{"compound": "NaCdI3", "space_group": "R-3", "system": "(0001) biaxial strain, ε = -1%", "method": "GGA-PBEsol", "calculated band gap [eV]": 2.31}